Simulation summary

Task: estimate the SevenNet-l3i5 (machine-learned potential) result for Ag2BiAsSe4 (Imma).
Answer: incompressibility 61 GPa